Simulation summary

Mn (Fmmm) was studied in DFT-PBE, where its density of states N(E) averaged over approximately EF ± 0.4 eV equals 1.635 states/eV per atom and its largest local spin magnetic moment μ_spin equals 1.388 Bohr magnetons. As measured, Mn (γ) has an ordered moment of 2.4 μB (for Mn, antiferromagnetic).

Within PET-OMat-S (machine-learned potential), Sn3Si5 (Cmm2) (-1% uniaxial strain along [100]) is found to have a V/N of 26 Å3/atom.

Within DFT-PBEsol, TaCu (R-3m) (+2.25% biaxial strain in the (0001) plane) is found to have an out-of-plane strain ε⊥ for the (0001) orientation of -1.501 %.

Within DFT-PBEsol, L10 FeNi (P4/mmm, tetragonal) (-2% uniaxial strain along [110]) is found to have a lowest zone-center optical phonon frequency (negative if imaginary) of 205.9 1/cm.